First-principles data

| Compound | Case | Theory | Remark | Result |
|---|---|---|---|---|
| the reaction CO* → C* + O* on Al/Ni-terminated NiAl(110) | - | optB88-vdW//rev-vdW-DF2 | not checked against measurements | Δ<sub>r</sub>E for separately adsorbed species -0.36 eV |
| non-crystalline In–Ga–Zn oxide with [In]:[Ga]:[Zn] = 5:1:6 | metal with the most spin at an O vacancy (charge +1) | HSE06 on r²SCAN geometries | not checked against measurements; a learned potential made the glass; this method's Ga and In couplings were 30 to 70% too small in two measured radicals; the isotropic part lacks core polarization; such forms are almost never the stable ones; most sites may ionize in a larger cell | isotropic ⁶⁹Ga hyperfine coupling (mean over 5 sites where that is Ga) 1306 MHz; isotropic ⁶⁹Ga hyperfine coupling (lowest of 5 sites where that is Ga) 599 MHz; isotropic ⁶⁹Ga hyperfine coupling (highest of 5 sites where that is Ga) 2420 MHz; scatter (1σ) of the isotropic ⁶⁹Ga hyperfine coupling (over 5 sites where that is Ga) 736 MHz |
| Y/Nb-substituted SrTiO<sub>3</sub> in the perovskite structure (1 Ti-site Y and 1 Ti-site Nb per 4 f.u.) | stress-free P1 cell, most stable ordering found, pseudocubic frame with a ≤ b ≤ c | LDA | the same calculation in r2SCAN+rVV10 missed its lab check; the cell is polar, so this may be a frozen ferroelectric's response; omits the quantum motion that keeps real SrTiO3 non-polar | wavenumber of the soft transverse optical phonon polarised along a 55 cm⁻¹; b-axis soft-mode frequency 89 cm⁻¹; frequency of the c-polarised soft phonon 70 cm⁻¹; soft-mode fraction of the ionic dielectric constant along a 0.12; fraction of the b-axis ionic permittivity due to the soft mode 0.13; fractional soft-mode contribution to ε<sub>ion</sub> along c 0.22 |
| MnP-type NiSi | Ni-vacancy-assisted migration of Ni-site Pt, path: the lowest for long-range travel along one line | GGA-PBEsol | not checked against measurements | diffusion barrier 2.51 eV |
| 1T-HfS<sub>2</sub> monolayer, free-standing, with adjacent upper-face and lower-face S vacancies at minimum separation and one Ta atom | - | rev-vdW-DF2 on r²SCAN+rVV10 geometries | the same calculation in r2SCAN+rVV10 missed its lab check | E<sub>sheet</sub> + E<sub>free</sub> atom − E<sub>sheet</sub>+atom at the most stable site 6.02 eV; transition-state energy for penetration relative to the free atom -4.47 eV; energy at the most stable site relative to an adatom on the pristine sheet -0.51 eV; transition-state energy for passing through the sheet, relative to an adatom on the pristine sheet 1.04 eV |
| zero-bias junction of w-Al<sub>0.67</sub>Sc<sub>0.33</sub>N(0001) with Ti-terminated TiN(111) on both sides | 8 cation planes thick, ordered alloy with zigzag chains of the rarer cation, rock-salt TiN strained to fit the film, abrupt single-domain model, with 2/3 N added for each outermost cation at its top interface, polarized toward the top interface | TASK on r²SCAN+rVV10 geometries | not checked against measurements; the electrode is strained by up to 5.6% | change in electron barrier height at the top interface relative to the stoichiometric interface 0.02 eV |
| non-crystalline In–Ga–Zn oxide with [In]:[Ga]:[Zn] = 1:1:4 | In atom (bonded to 5 O; 3.75 Å from the defect) at an O vacancy holding one H (charge -1; as H on metal; the missing O was bonded to 4 Zn; nearest metals Zn at 1.5 Å, Zn at 1.7 Å, In at 2.1 Å, Zn at 2.7 Å and Zn at 3.3 Å) | HSE06 on r²SCAN geometries | such values missed their lab check, which had only other elements; a learned potential made the glass; it may ionize in a larger cell; metals trap two of the electrons, and in HSE06 such forms are almost never as stable as charge +1 | ¹¹⁵In quadrupolar coupling constant C_Q 208 MHz |
| otherwise H-covered Si(001)-2×1, with one Ge atom in the nearest like top site that isn't bonded to the site | reaction SiH2Cl2(g) → SiH2Cl* + Cl* (dissociative adsorption) at the two atoms of one dimer (bare Si and bare Si), 2.36 nm² cell | r²SCAN+rVV10 | - | d_Si-Si (new bond, final state) 2.35 Å; length of the newly formed Cl-Si bond in the product 2.08 Å |